wurtzite GaN, cadmium substitutional on gallium paired with a cadmium substitutional on gallium, charge +1, spin 3/2, about C1 symmetry, nucleus: N with 2 Ga at 1.90 to 1.91 Å and 2 Cd at 2.14 to 2.17 Å, with the most spin
functional: HSE06 hybrid DFT
principal ¹⁴N hyperfine value (smallest in size): -1.75 MHz
principal ¹⁴N hyperfine value (middle in size): -2.82 MHz
principal ¹⁴N hyperfine value (largest in size): 22.1 MHz
core-polarization part of the isotropic ¹⁴N hyperfine coupling: -9.65 MHz

w-AlN, magnesium substitutional on aluminum paired with a carbon substitutional on nitrogen, charge 0, spin 1, about Cs symmetry, nucleus: N with 4 Al at 1.89 to 1.90 Å, 2.94 Å from the atom with the most spin
functional: HSE06 hybrid DFT
remark: the ground state is unsure
principal ¹⁴N hyperfine value (smallest in size): 1.16 MHz
principal ¹⁴N hyperfine value (middle in size): 1.18 MHz
principal ¹⁴N hyperfine value (largest in size): 4.81 MHz
core-polarization part of the isotropic ¹⁴N hyperfine coupling: -1.06 MHz